Relaxed structures from a DFT study of SiH4 adsorbed on Ir(211) precovered with 14.6 F per nm²

They can include metastable forms and reference structures, such as a clean host or a free molecule. Learned potentials proposed many of the starting structures, and made any amorphous part.

A slab (F16H4Ir72Si), relaxed in rev-vdW-DF2 with the first 36 atoms held:
93
Lattice="10.5678 0 0 -2.1136 10.3543 0 0 0 27.5" pbc="T T F"
Ir 9.511 0.863 6
Ir 7.397 2.589 6
Ir 5.284 4.314 6
Ir 3.17 6.04 6
Ir 1.057 7.766 6
Ir -1.057 9.492 6
Ir 3.523 0 6.788
Ir 1.409 1.726 6.788
Ir -0.705 3.451 6.788
Ir 7.75 5.177 6.788
Ir 5.636 6.903 6.788
Ir 3.523 8.629 6.788
Ir 5.988 0.863 7.575
Ir 3.875 2.589 7.575
Ir 1.761 4.314 7.575
Ir -0.352 6.04 7.575
Ir 8.102 7.766 7.575
Ir 5.988 9.492 7.575
Ir 0 0 8.363
Ir 8.454 1.726 8.363
Ir 6.341 3.451 8.363
Ir 4.227 5.177 8.363
Ir 2.114 6.903 8.363
Ir 0 8.629 8.363
Ir 2.466 0.863 9.151
Ir 0.352 2.589 9.151
Ir 8.806 4.314 9.151
Ir 6.693 6.04 9.151
Ir 4.579 7.766 9.151
Ir 2.466 9.492 9.151
Ir 7.045 0 9.938
Ir 4.932 1.726 9.938
Ir 2.818 3.451 9.938
Ir 0.705 5.177 9.938
Ir -1.409 6.903 9.938
Ir 7.045 8.629 9.938
Ir 9.491 0.859 10.7
Ir 7.377 2.567 10.733
Ir 5.267 4.295 10.727
Ir 3.153 6.017 10.727
Ir 1.042 7.742 10.73
Ir -1.058 9.467 10.705
Ir 1.388 1.69 11.481
Ir 9.844 3.442 11.49
Ir 7.744 5.167 11.5
Ir 5.625 6.887 11.502
Ir 3.514 8.623 11.498
Ir 1.401 10.337 11.505
Ir 5.983 0.878 12.349
Ir 3.858 2.579 12.333
Ir 1.762 4.309 12.328
Ir -0.333 6.033 12.349
Ir 8.099 7.77 12.318
Ir 5.993 9.49 12.315
Ir 8.495 1.757 13.044
Ir 4.263 5.219 13.043
Ir 0.028 8.673 13.042
Ir 8.436 10.335 13.026
Ir 6.381 3.509 13.054
Ir 2.166 6.956 13.051
Ir 2.424 0.867 13.8
Ir 0.357 2.55 13.807
Ir 8.833 4.327 13.798
Ir 6.719 6.065 13.79
Ir 4.601 7.796 13.786
Ir 2.485 9.519 13.801
Ir 4.798 1.636 14.619
Ir 2.721 3.338 14.586
Ir 0.642 5.023 14.618
Ir 9.08 6.845 14.595
Ir 7.074 8.667 14.573
Ir 4.902 10.27 14.599
F 8.288 1.474 15.149
F 6.097 3.183 15.096
F 3.993 4.895 15.091
F 1.904 6.597 15.09
F -0.168 8.346 15.101
H 0.036 2.13 15.456
F 8.47 3.916 15.648
F 6.384 5.708 15.647
F 4.305 7.392 15.637
F 2.152 9.086 15.642
F 1.96 0.424 15.652
F 5.908 0.732 16.175
F 3.729 2.413 16.238
F -0.477 5.918 16.177
F 8.07 7.831 16.195
F 6.005 9.423 16.204
F 1.571 4.13 16.268
H 10.241 0.226 16.934
Si 0.071 1.646 17.022
H 9.564 2.556 17.491
H 1.397 1.922 17.605

A slab (F16H4Ir72Si), relaxed in rev-vdW-DF2 with the first 36 atoms held:
93
Lattice="10.5678 0 0 -2.1136 10.3543 0 0 0 27.5" pbc="T T F"
Ir 9.511 0.863 6
Ir 7.397 2.589 6
Ir 5.284 4.314 6
Ir 3.17 6.04 6
Ir 1.057 7.766 6
Ir -1.057 9.492 6
Ir 3.523 0 6.788
Ir 1.409 1.726 6.788
Ir -0.705 3.451 6.788
Ir 7.75 5.177 6.788
Ir 5.636 6.903 6.788
Ir 3.523 8.629 6.788
Ir 5.988 0.863 7.575
Ir 3.875 2.589 7.575
Ir 1.761 4.314 7.575
Ir -0.352 6.04 7.575
Ir 8.102 7.766 7.575
Ir 5.988 9.492 7.575
Ir 0 0 8.363
Ir 8.454 1.726 8.363
Ir 6.341 3.451 8.363
Ir 4.227 5.177 8.363
Ir 2.114 6.903 8.363
Ir 0 8.629 8.363
Ir 2.466 0.863 9.151
Ir 0.352 2.589 9.151
Ir 8.806 4.314 9.151
Ir 6.693 6.04 9.151
Ir 4.579 7.766 9.151
Ir 2.466 9.492 9.151
Ir 7.045 0 9.938
Ir 4.932 1.726 9.938
Ir 2.818 3.451 9.938
Ir 0.705 5.177 9.938
Ir -1.409 6.903 9.938
Ir 7.045 8.629 9.938
Ir 9.501 0.851 10.736
Ir 7.387 2.574 10.734
Ir 5.276 4.296 10.733
Ir 3.174 6.021 10.703
Ir 1.036 7.768 10.706
Ir -1.07 9.481 10.737
Ir 1.401 1.711 11.514
Ir 9.847 3.429 11.513
Ir 7.732 5.162 11.508
Ir 5.628 6.892 11.509
Ir 3.499 8.601 11.51
Ir 1.392 10.335 11.517
Ir 5.966 0.834 12.297
Ir 3.872 2.577 12.288
Ir 1.756 4.319 12.279
Ir -0.352 6.017 12.284
Ir 8.087 7.752 12.29
Ir 5.964 9.467 12.292
Ir 4.254 5.222 13.043
Ir 2.1 6.881 13.01
Ir 0.011 0.035 13.091
Ir 8.461 1.738 13.082
Ir 6.373 3.478 13.088
Ir 0.018 8.636 13.082
Ir 2.494 0.888 13.815
Ir 0.379 2.638 13.803
Ir 8.844 4.355 13.802
Ir 6.725 6.082 13.817
Ir 4.579 7.792 13.821
Ir 2.487 9.491 13.82
Ir 4.87 1.663 14.568
Ir 0.77 5.226 14.562
Ir 9.142 6.847 14.561
Ir 6.995 8.573 14.568
Ir 4.879 10.295 14.566
Ir 2.733 3.364 14.659
F 4.024 4.902 15.097
F 8.233 1.471 15.168
F 6.136 3.178 15.168
F -0.223 8.384 15.175
F 8.221 10.116 15.171
F 6.377 5.649 15.646
F 4.169 7.33 15.632
F 2.139 9.005 15.636
F 2.145 0.448 15.658
F 0.023 2.302 15.678
F 8.574 3.962 15.657
H 2.142 2.607 15.996
F 1.188 5.893 16.278
F 4.66 1.355 16.447
F 8.921 6.525 16.414
F 6.762 8.276 16.42
F 4.647 10 16.419
Si 2.87 3.297 17.388
H 4.241 3.852 17.361
H 1.829 4.261 17.808
H 2.721 1.96 18.011

A slab (F16H4Ir72Si), relaxed in rev-vdW-DF2 with the first 36 atoms held:
93
Lattice="10.5678 0 0 -2.1136 10.3543 0 0 0 27.5" pbc="T T F"
Ir 9.511 0.863 6
Ir 7.397 2.589 6
Ir 5.284 4.314 6
Ir 3.17 6.04 6
Ir 1.057 7.766 6
Ir -1.057 9.492 6
Ir 3.523 0 6.788
Ir 1.409 1.726 6.788
Ir -0.705 3.451 6.788
Ir 7.75 5.177 6.788
Ir 5.636 6.903 6.788
Ir 3.523 8.629 6.788
Ir 5.988 0.863 7.575
Ir 3.875 2.589 7.575
Ir 1.761 4.314 7.575
Ir -0.352 6.04 7.575
Ir 8.102 7.766 7.575
Ir 5.988 9.492 7.575
Ir 0 0 8.363
Ir 8.454 1.726 8.363
Ir 6.341 3.451 8.363
Ir 4.227 5.177 8.363
Ir 2.114 6.903 8.363
Ir 0 8.629 8.363
Ir 2.466 0.863 9.151
Ir 0.352 2.589 9.151
Ir 8.806 4.314 9.151
Ir 6.693 6.04 9.151
Ir 4.579 7.766 9.151
Ir 2.466 9.492 9.151
Ir 7.045 0 9.938
Ir 4.932 1.726 9.938
Ir 2.818 3.451 9.938
Ir 0.705 5.177 9.938
Ir -1.409 6.903 9.938
Ir 7.045 8.629 9.938
Ir 9.494 0.834 10.727
Ir 7.382 2.57 10.72
Ir 5.262 4.292 10.728
Ir 3.157 6.021 10.726
Ir 1.032 7.738 10.729
Ir -1.074 9.472 10.73
Ir 1.403 1.709 11.503
Ir 9.864 3.426 11.465
Ir 7.726 5.17 11.468
Ir 5.626 6.887 11.488
Ir 3.505 8.622 11.483
Ir 1.398 10.344 11.501
Ir 5.99 0.86 12.329
Ir 3.869 2.586 12.334
Ir 1.756 4.32 12.341
Ir -0.338 6.057 12.324
Ir 8.103 7.762 12.344
Ir 5.994 9.495 12.326
Ir 0.033 0.045 13.045
Ir 8.488 1.778 13.042
Ir 6.378 3.492 13.044
Ir 4.259 5.218 13.043
Ir 2.16 6.949 13.039
Ir 0.039 8.677 13.045
Ir 8.812 4.321 13.734
Ir 2.484 0.881 13.803
Ir 0.351 2.609 13.794
Ir 6.702 6.045 13.794
Ir 4.584 7.779 13.821
Ir 2.491 9.507 13.795
Ir 4.87 1.638 14.605
Ir 2.733 3.357 14.607
Ir 0.572 5.058 14.604
Ir 9.065 6.745 14.604
Ir 6.953 8.525 14.602
Ir 4.865 10.267 14.596
F 8.213 1.507 15.114
F 6.193 3.171 15.12
F 4.001 4.933 15.12
F 1.872 6.62 15.098
F -0.228 8.315 15.082
F 8.22 10.08 15.093
H 4.232 7.372 15.492
F 2.132 0.449 15.64
F -0.024 2.203 15.642
F 2.128 9.064 15.644
F 6.38 5.592 15.657
F 5.873 0.72 16.217
F 3.782 2.476 16.206
F 1.641 4.173 16.207
F -0.53 5.817 16.25
F 7.988 7.62 16.199
F 5.87 9.342 16.248
Si 4.15 7.294 17.132
H 3.181 6.189 17.303
H 5.533 6.966 17.536
H 3.656 8.618 17.559

A slab (F16H4Ir72Si), relaxed in rev-vdW-DF2 with the first 36 atoms held:
93
Lattice="10.5678 0 0 -2.1136 10.3543 0 0 0 27.5" pbc="T T F"
Ir 9.511 0.863 6
Ir 7.397 2.589 6
Ir 5.284 4.314 6
Ir 3.17 6.04 6
Ir 1.057 7.766 6
Ir -1.057 9.492 6
Ir 3.523 0 6.788
Ir 1.409 1.726 6.788
Ir -0.705 3.451 6.788
Ir 7.75 5.177 6.788
Ir 5.636 6.903 6.788
Ir 3.523 8.629 6.788
Ir 5.988 0.863 7.575
Ir 3.875 2.589 7.575
Ir 1.761 4.314 7.575
Ir -0.352 6.04 7.575
Ir 8.102 7.766 7.575
Ir 5.988 9.492 7.575
Ir 0 0 8.363
Ir 8.454 1.726 8.363
Ir 6.341 3.451 8.363
Ir 4.227 5.177 8.363
Ir 2.114 6.903 8.363
Ir 0 8.629 8.363
Ir 2.466 0.863 9.151
Ir 0.352 2.589 9.151
Ir 8.806 4.314 9.151
Ir 6.693 6.04 9.151
Ir 4.579 7.766 9.151
Ir 2.466 9.492 9.151
Ir 7.045 0 9.938
Ir 4.932 1.726 9.938
Ir 2.818 3.451 9.938
Ir 0.705 5.177 9.938
Ir -1.409 6.903 9.938
Ir 7.045 8.629 9.938
Ir 9.5 0.852 10.737
Ir 7.388 2.57 10.733
Ir 5.276 4.299 10.722
Ir 3.151 6.029 10.729
Ir 1.047 7.752 10.735
Ir -1.076 9.469 10.742
Ir 1.401 1.711 11.519
Ir 9.85 3.425 11.518
Ir 7.75 5.148 11.477
Ir 5.616 6.905 11.469
Ir 3.501 8.612 11.516
Ir 1.39 10.337 11.517
Ir 5.968 0.841 12.293
Ir 3.867 2.583 12.287
Ir 1.748 4.301 12.285
Ir -0.371 6.022 12.296
Ir 8.105 7.767 12.28
Ir 5.976 9.47 12.291
Ir 4.273 5.224 13.025
Ir 0.019 0.027 13.077
Ir 8.457 1.738 13.085
Ir 6.352 3.477 13.078
Ir 2.13 6.912 13.084
Ir 0.023 8.65 13.082
Ir 2.497 0.901 13.822
Ir 0.376 2.617 13.82
Ir 8.811 4.351 13.813
Ir 6.72 6.072 13.751
Ir 4.619 7.785 13.815
Ir 2.492 9.526 13.82
Ir 4.886 1.686 14.569
Ir 0.648 5.104 14.566
Ir 9.071 6.814 14.57
Ir 6.979 8.52 14.572
Ir 4.89 10.291 14.562
Ir 2.742 3.376 14.665
F 4.094 4.904 15.088
F -0.237 8.347 15.147
F 8.23 10.061 15.145
F 8.229 1.469 15.172
F 6.09 3.257 15.191
F 1.891 6.629 15.173
F 8.437 3.942 15.65
F 2.147 9.091 15.646
F 2.149 0.459 15.663
F 0.009 2.184 15.659
F 4.285 7.325 15.651
H 2.161 2.686 16.036
F 4.675 1.322 16.426
F 0.348 4.799 16.432
F 8.864 6.556 16.438
F 6.764 8.271 16.441
F 4.66 9.992 16.414
Si 2.837 3.727 17.296
H 2.619 5.189 17.274
H 4.246 3.347 17.535
H 1.855 2.954 18.1

A slab (F16H4Ir72Si), relaxed in rev-vdW-DF2 with the first 36 atoms held:
93
Lattice="10.5678 0 0 -2.1136 10.3543 0 0 0 27.5" pbc="T T F"
Ir 9.511 0.863 6
Ir 7.397 2.589 6
Ir 5.284 4.314 6
Ir 3.17 6.04 6
Ir 1.057 7.766 6
Ir -1.057 9.492 6
Ir 3.523 0 6.788
Ir 1.409 1.726 6.788
Ir -0.705 3.451 6.788
Ir 7.75 5.177 6.788
Ir 5.636 6.903 6.788
Ir 3.523 8.629 6.788
Ir 5.988 0.863 7.575
Ir 3.875 2.589 7.575
Ir 1.761 4.314 7.575
Ir -0.352 6.04 7.575
Ir 8.102 7.766 7.575
Ir 5.988 9.492 7.575
Ir 0 0 8.363
Ir 8.454 1.726 8.363
Ir 6.341 3.451 8.363
Ir 4.227 5.177 8.363
Ir 2.114 6.903 8.363
Ir 0 8.629 8.363
Ir 2.466 0.863 9.151
Ir 0.352 2.589 9.151
Ir 8.806 4.314 9.151
Ir 6.693 6.04 9.151
Ir 4.579 7.766 9.151
Ir 2.466 9.492 9.151
Ir 7.045 0 9.938
Ir 4.932 1.726 9.938
Ir 2.818 3.451 9.938
Ir 0.705 5.177 9.938
Ir -1.409 6.903 9.938
Ir 7.045 8.629 9.938
Ir 9.494 0.841 10.728
Ir 7.38 2.575 10.723
Ir 5.268 4.296 10.721
Ir 3.16 6.022 10.723
Ir 1.04 7.745 10.726
Ir -1.072 9.474 10.723
Ir 1.39 1.717 11.484
Ir 9.84 3.438 11.501
Ir 7.735 5.158 11.503
Ir 5.618 6.886 11.505
Ir 3.513 8.605 11.503
Ir 1.403 10.336 11.481
Ir 5.999 0.837 12.275
Ir 3.873 2.589 12.309
Ir 1.732 4.319 12.274
Ir -0.36 6.048 12.345
Ir 8.098 7.762 12.325
Ir 5.997 9.486 12.345
Ir 0.04 0.037 13.039
Ir 8.485 1.765 13.042
Ir 2.146 6.943 13.045
Ir 0.03 8.678 13.03
Ir 6.366 3.484 13.052
Ir 4.251 5.209 13.052
Ir 2.49 0.891 13.833
Ir 0.385 2.603 13.79
Ir 8.822 4.33 13.802
Ir 6.698 6.052 13.798
Ir 4.589 7.788 13.804
Ir 2.467 9.534 13.797
Ir 4.843 1.663 14.564
Ir 2.767 3.35 14.566
Ir 0.656 5.054 14.601
Ir 9.054 6.812 14.611
Ir 6.983 8.517 14.613
Ir 4.822 10.281 14.601
F 8.223 1.459 15.098
F 6.065 3.193 15.136
F 4.02 4.858 15.136
F 1.897 6.625 15.104
F -0.223 8.361 15.103
F 8.262 10.079 15.13
H 2.02 0.35 15.423
F 0.01 2.181 15.638
F 8.465 3.904 15.639
F 6.354 5.635 15.64
F 4.239 7.359 15.642
F 2.094 9.129 15.666
F 5.799 0.785 16.205
F 1.734 4.061 16.215
F -0.447 5.902 16.185
F 7.996 7.633 16.244
F 5.881 9.371 16.185
Si 2.275 0.373 17.03
H 3.546 1.103 17.238
H 0.171 9.301 17.416
H 1.085 1.136 17.471

A slab (F16H4Ir72Si), relaxed in rev-vdW-DF2 with the first 36 atoms held:
93
Lattice="10.5678 0 0 -2.1136 10.3543 0 0 0 27.5" pbc="T T F"
Ir 9.511 0.863 6
Ir 7.397 2.589 6
Ir 5.284 4.314 6
Ir 3.17 6.04 6
Ir 1.057 7.766 6
Ir -1.057 9.492 6
Ir 3.523 0 6.788
Ir 1.409 1.726 6.788
Ir -0.705 3.451 6.788
Ir 7.75 5.177 6.788
Ir 5.636 6.903 6.788
Ir 3.523 8.629 6.788
Ir 5.988 0.863 7.575
Ir 3.875 2.589 7.575
Ir 1.761 4.314 7.575
Ir -0.352 6.04 7.575
Ir 8.102 7.766 7.575
Ir 5.988 9.492 7.575
Ir 0 0 8.363
Ir 8.454 1.726 8.363
Ir 6.341 3.451 8.363
Ir 4.227 5.177 8.363
Ir 2.114 6.903 8.363
Ir 0 8.629 8.363
Ir 2.466 0.863 9.151
Ir 0.352 2.589 9.151
Ir 8.806 4.314 9.151
Ir 6.693 6.04 9.151
Ir 4.579 7.766 9.151
Ir 2.466 9.492 9.151
Ir 7.045 0 9.938
Ir 4.932 1.726 9.938
Ir 2.818 3.451 9.938
Ir 0.705 5.177 9.938
Ir -1.409 6.903 9.938
Ir 7.045 8.629 9.938
Ir 9.496 0.844 10.728
Ir 7.384 2.563 10.732
Ir 5.286 4.291 10.703
Ir 3.163 6.031 10.682
Ir 1.033 7.763 10.703
Ir -1.079 9.473 10.732
Ir 1.403 1.717 11.505
Ir 9.856 3.443 11.504
Ir 7.735 5.167 11.505
Ir 5.614 6.88 11.505
Ir 3.505 8.603 11.504
Ir 1.402 10.338 11.505
Ir 3.885 2.584 12.302
Ir 1.767 4.322 12.329
Ir -0.359 6.049 12.302
Ir 5.97 9.469 12.347
Ir 6.002 0.843 12.354
Ir 8.08 7.775 12.354
Ir 4.208 5.156 13.008
Ir 2.097 6.88 13.008
Ir 0.037 0.062 13.052
Ir 8.508 1.774 13.052
Ir 6.382 3.495 13.051
Ir 0.035 8.678 13.051
Ir 2.498 0.9 13.792
Ir 0.39 2.635 13.792
Ir 8.837 4.354 13.792
Ir 6.659 6.041 13.805
Ir 4.537 7.714 13.808
Ir 2.474 9.459 13.804
Ir 4.851 1.64 14.606
Ir 2.922 3.492 14.582
Ir 0.723 5.287 14.582
Ir 9.091 6.807 14.606
Ir 6.912 8.503 14.63
Ir 4.835 10.199 14.63
F 8.243 1.424 15.085
F 6.17 3.149 15.107
F -0.262 8.4 15.107
F 8.2 10.086 15.086
F 2.143 0.528 15.639
F 8.543 3.931 15.639
F 6.25 5.585 15.626
F 4.087 7.163 15.597
F 2.109 8.966 15.625
F 0.171 2.366 15.682
F 2.274 4.942 15.922
F 5.827 0.707 16.193
F 3.731 2.63 16.228
F -0.283 5.907 16.228
F 7.981 7.579 16.193
F 5.814 9.278 16.242
H 10.297 0.2 17.813
H 8.334 1.646 17.789
Si 9.613 1.339 18.49
H -0.073 2.54 18.47
H 9.318 0.964 19.902

A slab (F16Ir72), relaxed in rev-vdW-DF2 with the first 36 atoms held:
88
Lattice="10.5678 0 0 -2.1136 10.3543 0 0 0 27.5" pbc="T T F"
Ir 9.511 0.863 6
Ir 7.397 2.589 6
Ir 5.284 4.314 6
Ir 3.17 6.04 6
Ir 1.057 7.766 6
Ir -1.057 9.492 6
Ir 3.523 0 6.788
Ir 1.409 1.726 6.788
Ir -0.705 3.451 6.788
Ir 7.75 5.177 6.788
Ir 5.636 6.903 6.788
Ir 3.523 8.629 6.788
Ir 5.988 0.863 7.575
Ir 3.875 2.589 7.575
Ir 1.761 4.314 7.575
Ir -0.352 6.04 7.575
Ir 8.102 7.766 7.575
Ir 5.988 9.492 7.575
Ir 0 0 8.363
Ir 8.454 1.726 8.363
Ir 6.341 3.451 8.363
Ir 4.227 5.177 8.363
Ir 2.114 6.903 8.363
Ir 0 8.629 8.363
Ir 2.466 0.863 9.151
Ir 0.352 2.589 9.151
Ir 8.806 4.314 9.151
Ir 6.693 6.04 9.151
Ir 4.579 7.766 9.151
Ir 2.466 9.492 9.151
Ir 7.045 0 9.938
Ir 4.932 1.726 9.938
Ir 2.818 3.451 9.938
Ir 0.705 5.177 9.938
Ir -1.409 6.903 9.938
Ir 7.045 8.629 9.938
Ir 9.501 0.85 10.738
Ir 7.389 2.572 10.741
Ir 5.289 4.293 10.715
Ir 3.166 6.035 10.682
Ir 1.035 7.767 10.715
Ir -1.071 9.48 10.741
Ir 1.399 1.707 11.513
Ir 9.847 3.438 11.513
Ir 7.734 5.163 11.514
Ir 5.616 6.876 11.512
Ir 3.501 8.603 11.512
Ir 1.398 10.336 11.514
Ir 5.974 0.834 12.301
Ir 3.863 2.584 12.292
Ir 1.763 4.316 12.287
Ir -0.354 6.027 12.292
Ir 8.077 7.746 12.301
Ir 5.959 9.456 12.3
Ir 4.205 5.158 13.021
Ir 2.099 6.878 13.021
Ir 0.011 0.037 13.102
Ir 8.488 1.744 13.102
Ir 6.369 3.474 13.105
Ir 0.017 8.662 13.105
Ir 2.507 0.906 13.806
Ir 0.403 2.651 13.792
Ir 8.841 4.364 13.806
Ir 6.681 6.065 13.821
Ir 4.563 7.745 13.823
Ir 2.492 9.485 13.821
Ir 4.888 1.686 14.568
Ir 2.882 3.552 14.573
Ir 0.79 5.26 14.573
Ir 9.128 6.852 14.568
Ir 6.98 8.561 14.574
Ir 4.879 10.278 14.574
F 8.263 1.451 15.171
F 6.174 3.171 15.185
F -0.242 8.41 15.185
F 8.223 10.112 15.171
F 6.282 5.619 15.634
F 4.114 7.197 15.602
F 2.135 9.005 15.634
F 2.155 0.575 15.653
F 0.172 2.368 15.673
F 8.586 3.952 15.653
F 4.622 1.37 16.409
F 3.155 3.798 16.406
F 0.978 5.579 16.406
F 8.872 6.528 16.409
F 6.736 8.259 16.419
F 4.632 9.978 16.419
